Calculated properties

| Formula | System | Theory | Remark | Result |
|---|---|---|---|---|
| C_O-H complex near the a-Al2O3/a-InGaZn4O7 interface | 6.6 Å into the amorphous InGaZn4O7 from interface 1 | r2SCAN meta-GGA | one site in one model; one charge is only metastable; the glass itself may hold the carrier; the passivant doesn't stay bonded at the defect; includes a wider rearrangement of the stack; the same calculation in HSE06 missed its lab check | trap energy ET − EV for the +3/+2 transition, with respect to the a-InGaZn4O7 valence band 2.18 eV; trap energy ET − EV for the +3/-1 transition, with respect to the a-InGaZn4O7 valence band 1.45 eV; trap energy ET − EV for the +2/+1 transition, with respect to the a-InGaZn4O7 valence band 1.34 eV; trap energy ET − EV for the +1/0 transition, with respect to the a-InGaZn4O7 valence band 1.40 eV |
| substitutional nitrogen (N_O) near the interface in an amorphous HfO2-on-InGaZn4O7 stack, both layers amorphous | 0.5 Å into the amorphous InGaZn4O7 from interface 1 | r2SCAN meta-GGA | one site in one model; one charge is only metastable; the glass itself may hold the carrier; the defect moves or rebonds away from this site; its depth differs with its charge; the same calculation in HSE06 missed its lab check | trap energy ET − EV for the +3/+2 transition, with respect to the a-InGaZn4O7 valence band 1.56 eV |